DFT results

Within DFT-r2SCAN, Ba3WO5Br2 (space group Cmcm) is found to have an E_f of -2.9 eV/atom.
Rb2MgGeTe4 (space group I-42m) was studied in r²SCAN+rVV10, where its E_f equals -0.9 eV/atom.
monoclinic CuScS2 (space group P2/m, #10) was studied in DFT-r2SCAN, where its E_f equals -1.5 eV/atom.
Pd5Zn3 (space group Cmmm) was studied in DFT-r2SCAN, where its E_f equals -0.5 eV/atom.
triclinic C13H15FO2 (space group P-1, #2) was studied in r²SCAN+rVV10, where its E_f equals -0.2 eV/atom.
Within DFT-r2SCAN, monoclinic W2Mn4Al3C3 (space group C2/c, #15) is found to have an E_f of -0.1 eV/atom.
Within DFT-r2SCAN, tetragonal V2Ru3Ga (space group P4/mmm, #123) is found to have an E_f of -0.4 eV/atom.
Within r²SCAN+rVV10, monoclinic GaTeSe2 (space group Pm, #6) is found to have an E_f of -0.3 eV/atom.
Within DFT-r2SCAN, tetragonal HfV4Ru5 (space group P4/mmm, #123) is found to have an E_f of -0.4 eV/atom.
Within r²SCAN+rVV10, triclinic C20H36N4O4P2S4 (space group P-1, #2) is found to have an E_f of -0.3 eV/atom.
Within DFT-r2SCAN, rhombohedral Y2Mg3Cu (space group R-3m, #166) is found to have an E_f of -0.1 eV/atom.
monoclinic Cs2In3Br8 (space group C2/m, #12) was studied in r²SCAN+rVV10, where its E_f equals -1.3 eV/atom.
monoclinic Fe2InCl8 (space group Cm, #8) was studied in r²SCAN+U+rVV10, where its E_f equals -1.1 eV/atom.
monoclinic Mg6Ga2Al (space group C2/m, #12) was studied in DFT-r2SCAN, where its E_f equals 0.0 eV/atom.
triclinic C18H28F6O6Zn (space group P-1, #2) was studied in r²SCAN+rVV10, where its E_f equals -0.6 eV/atom.
Within DFT-r2SCAN, orthorhombic FePt2Cu3 (space group Fddd, #70) is found to have an E_f of -0.2 eV/atom.
Within DFT-r2SCAN, rhombohedral Li3Tb3ZrS8 (space group R-3m, #166) is found to have an E_f of -2.1 eV/atom.
Within r²SCAN+rVV10, orthorhombic CsLuAgTe3 (space group Cmcm, #63) is found to have an E_f of -1.0 eV/atom.
rhombohedral K4Ac3PaSe8 (space group R-3m, #166) was studied in r²SCAN+rVV10, where its E_f equals -1.9 eV/atom.
hexagonal Ni2ZrSb (space group P6_3/mmc, #194) was studied in DFT-r2SCAN, where its E_f equals -0.6 eV/atom.
monoclinic PtCu4Si (space group C2/m, #12) was studied in DFT-r2SCAN, where its E_f equals -0.2 eV/atom.
Within r²SCAN+rVV10, PbTcO4I (space group C2/m) is found to have an E_f of -1.3 eV/atom.
Within DFT-r2SCAN, tetragonal In8Ga3Sn4 (space group P-4m2, #115) is found to have an E_f of 0.1 eV/atom.
Within DFT-r2SCAN, rhombohedral Hf3MnCo8 (space group R3m, #160) is found to have an E_f of -0.3 eV/atom.
Within DFT-r2SCAN, K2Li2TiS4 (space group P42/mcm) is found to have an E_f of -1.6 eV/atom.
tetragonal Y5Co2Pt (space group I4/mcm, #140) was studied in DFT-r2SCAN, where its E_f equals -0.4 eV/atom.
tetragonal TiTaNbRh (space group P4mm, #99) was studied in DFT-r2SCAN, where its E_f equals -0.4 eV/atom.
monoclinic Ba4IrGa (space group C2/c, #15) was studied in DFT-r2SCAN, where its E_f equals -0.2 eV/atom.
Within DFT-r2SCAN, BaSrZnF6 (space group P-31c) is found to have an E_f of -3.6 eV/atom.
monoclinic Rb2Sc2HfS6 (space group C2/m, #12) was studied in r²SCAN+rVV10, where its E_f equals -2.0 eV/atom.
Ba5BiAt5 (space group C2/m) was studied in r²SCAN+rVV10, where its E_f equals -1.5 eV/atom.
Within r²SCAN+U, Ag3CuF8 (space group C222) is found to have an E_f of -1.4 eV/atom.